Calculated properties

WS2O in #123 by PET-OMAD-S (machine-learned potential) (remark: doubtful: the cell and its end members may not have kept one structure) => excess enthalpy over a mechanical mixture of Pm-3m WO3 and Pm-3m WS3 -4.448 meV per atom
W2S5O in #139 by TPSS (remark: doubtful: it includes the strain energy of another functional's geometry) => excess enthalpy over a mechanical mixture of Pm-3m WO3 and Pm-3m WS3 48.12 meV per atom
WSO2 in #123 by TPSS (remark: doubtful: it includes the strain energy of another functional's geometry) => excess enthalpy over a mechanical mixture of Pm-3m WO3 and Pm-3m WS3 18.23 meV per atom